DFT results

Compound  Symmetry  Method  Result
monoclinic HfTaNb2C4 (hafnium tantalum niobium carbide)  P2/m, #10  r²SCAN  Im ε_inter at ħω = 0.5 eV 61; Im ε_inter at ħω = 0.75 eV 25; Im ε_inter at ħω = 1 eV 15; Im ε_inter at ħω = 1.25 eV 12; Im ε_inter at ħω = 1.5 eV 11; Im ε_inter at ħω = 2 eV 8.0
ScMnRuAl  F-43m  r²SCAN  dE_g/dP 0.6 meV/GPa; theoretical band-gap deformation potential dE_g/d ln V -0.07 eV; theoretical slope of the minimum direct gap vs. ln(V/V0) -0.36 eV; logarithmic derivative of the magnetic moment with respect to volume 0.76; bulk modulus 134 GPa
monoclinic Cs2La2PaSe6 (cesium lanthanum protactinium selenide)  C2/m, #12  r²SCAN+rVV10 shifted to the HSE06 gap  refractive index at 589 nm normal to the ab plane 2.11; b-axis refractive index at 589 nm 2.37; refractive index na at 589 nm 2.38
cubic Fe2HfSb (iron hafnium antimonide)  Fm-3m, #225  r²SCAN  theoretical Eg 0.0 eV